Crystal  Symmetry  Case  Theory  Remark  Result
TaNbCo2Cu2  Cm  -  r2SCAN  -  lattice parameter along the a axis 8.289 Å; b-axis length 4.786 Å; c 8.311 Å
BFeNi  Ima2  -  optB86b-vdW  doubtful: it includes the strain energy of another functional's geometry  ΔE$_f$ -0.25 eV per atom
Pt$_3$Zn$_2$(10$\bar{1}$1) slab  R$\bar{3}$m  film 9.7 angstroms in thickness  HSE06  -  density of states N(E) averaged over approximately E$_F$ ± 0.2 eV 0.393 states/eV per atom
AlInMg(1 0 0) slab  P4/nmm  film 7.7 angstroms in thickness  SevenNet-0 (machine-learned potential)  -  surface energy σ 0.51 J m-2
Hf3Mn2Ir  P4/mmm  Mo substituting for Hf (next to 6 Hf and 8 Mn), 8.33% Mo  PBEsol  -  density of states N(E) averaged over approximately E$_F$ ± 0.4 eV 0.714 states/eV per atom; total spin magnetic moment of the cell 0.000 Bohr magnetons; highest spin magnetic moment among all atomic sites 0.000 Bohr magnetons
Cu$_2$PdSn$_4$(10$\bar{1}$1) slab  R$\bar{3}$m  film 7.3 angstroms in thickness  LDA  -  surface energy σ 0.98 J m-2
Mo$_3$Se$_4$Te$_4$V  P3m1  S-on-Te substitution (site 4 of 4), S doping level: 8.33%  r2SCAN+rVV10  -  calculated energy separation between the highest filled and lowest empty states 0.084 eV
Ag$_4$PdZn$_5$(1 1 0) slab  P4/mmm  film 8.8 angstroms in thickness  HSE12s  -  work function Φ 4.56 eV
HfZr3N2  P-3m1  neutral N vacancy (next to 2 Hf and 4 Zr), 36-atom cell  r2SCAN  -  average nearest-neighbor outward relaxation at the defect site 0.059 Å; largest atomic shift in the host crystal 0.084 Å
HfS$_3$Se$_3$Sn$_2$  -  freestanding sheet  HSE06  -  calculated maximum gap around the Fermi energy 1.267 eV; calculated energy separation between the highest filled and lowest empty states 1.267 eV
PdNi4  I4/mmm  (101) surface, 10.1 Å film  r2SCAN  -  surface energy σ 2.09 J m-2
InBi3S2SeTe3  Imm2  -  MACE-MPA-0 (machine-learned potential)  -  maximum zone-centre vibrational frequency of the computational cell 203.2 1/cm
Ge$_2$IrLaSi(1 0 0) slab  I4mm  film 8.8 angstroms in thickness  MS0  doubtful: it includes the strain energy of another functional's geometry  surface energy σ 1.22 J m-2
InAl2NAs2  -  (11-20) film, about 8 Å thick (on the ordered crystal's own axes), with Sb for the outermost As  HSE06  -  E$_{vac}$ − E$_{VBM}$ 5.56 eV
Co6PtNi2Al3  P-1  Fe substituting for Ni, 1 in 4  PBEsol  -  ΔE$_{sub}$ 0.05 eV
chalcopyrite CGSe(1 1 0) slab  I$\bar{4}$2d  film 5.9 angstroms in thickness  r2SCAN  -  surface energy σ 0.41 J m-2
CeP$_2$Ru$_2$  I4/mmm  -  HSE06  doubtful: it includes the strain energy of another functional's geometry  ΔE$_f$ -1.25 eV per atom
Hf$_2$NbTe$_6$  -  neutral missing Te atom (next to 1 Hf and 2 Nb) in a sheet, cell size N$_{atoms}$ = 27  HISS  doubtful: the result may have an error that comes from the set-up or the analysis  work function Φ 4.92 eV
BaGeLi$_2$O$_4$  I$\bar{4}$2m  Ga-on-Ge substitution, Ga doping level: 25%  TASK  -  calculated maximum gap around the Fermi energy 5.847 eV; calculated energy separation between the highest filled and lowest empty states 0.000 eV
BaLaS2F  P4/nmm  -  HSEsol  -  calculated E$_g$^dir 1.224 eV
Au8In2Ge  Immm  -  PBEsol  -  ΔE$_f$ -0.07 eV per atom
Ba4Mg4As3PO2  Amm2  -  LDA  doubtful: it includes the strain energy of another functional's geometry  ΔE$_f$ -1.66 eV per atom
GeInS$_3$  P$\bar{3}$1m  freestanding sheet, 1 layer thick  rVV10  -  cleaving energy 0.33 J m-2
FeO$_6$Sr$_2$Ta  Fm$\bar{3}$m  neutral H in an interstitial position, 30-atom host supercell, chemical potentials taken from the elemental phases  MS0  not the ground state; doubtful: it includes the strain energy of another functional's geometry  ΔE$_f$ 3.37 eV
BaCaGa2Si2  P63/mmc  -  LDA  -  density of states N(E) averaged over approximately E$_F$ ± 0.4 eV 0.397 states/eV per atom
ordered Zr$_3$In$_{0.25}$Al$_{0.75}$  P4/mmm  -  r2SCAN  -  lattice parameter along the a axis 4.398 Å; c 17.59 Å
ordered Sn$_{0.25}$Ge$_{0.75}$(0 1 0) slab  Imm2  6.8 Å thick hydrogen-passivated film  HISS  -  calculated band-gap energy 0.84 eV
CuI  -  neutral Cu vacancy in a sheet, 36-atom cell  optPBE-vdW  doubtful  work function Φ 5.10 eV
Ca$_2$O$_8$Ru$_3$(1 1 0) slab  C2/m  film 5.0 angstroms in thickness  r2SCAN  -  density of states N(E) averaged over approximately E$_F$ ± 0.2 eV 0.256 states/eV per atom; spin polarization ratio near the Fermi energy -99.01 %; highest spin magnetic moment among all atomic sites 1.055 Bohr magnetons
ordered PbSe$_{0.25}$Te$_{0.75}$  P$\bar{1}$  In-on-Pb substitution (next to 1 Se and 5 Te), 1 of 16 replaced  r2SCAN  -  lattice parameter along the a axis 4.537 Å; b-axis length 7.872 Å; c 7.871 Å; average of the 6 shortest interatomic distances from the doping site 3.149 Å; volume change per atom -0.863 %
Mo$_3$Te$_8$Ti  Cm  I-on-Te substitution (site 1 of 4), 1 of 16 replaced  r2SCAN+rVV10  -  lattice parameter along the a axis 7.197 Å; b-axis length 28.14 Å; c 3.576 Å; average of the 3 shortest interatomic distances from the doping site 2.792 Å; volume change per atom 0.933 %
CoNi$_4$Pt$_2$(1 1 0) slab  C2/m  film 10.0 angstroms in thickness  HSE06  doubtful: it includes the strain energy of another functional's geometry  surface energy σ 2.04 J m-2